Simulation summary

optB88-vdW predicts that Lu3GeSe2 (Immm) (remark: without LO-TO splitting) has a highest phonon wavenumber at q = 0 (without LO–TO splitting) of 205 1/cm.
SevenNet-l3i5 (machine-learned potential) gives purple plague (AuAl<sub>2</sub>) (Fm-3m) ((001) biaxial strain, ε = +2.4%) (remark: without LO-TO splitting) a highest phonon wavenumber at q = 0 (without LO–TO splitting) of 250 1/cm.
PET-OMat-S (machine-learned potential) predicts that VTiTaC<sub>3</sub> (C2) has a V/N of 10.2 A^3/atom.
GW (G₀W₀@r2SCAN) gives Na<sub>4</sub>HgP<sub>2</sub> (R-3m) a calculated band-gap energy of 1.97 eV.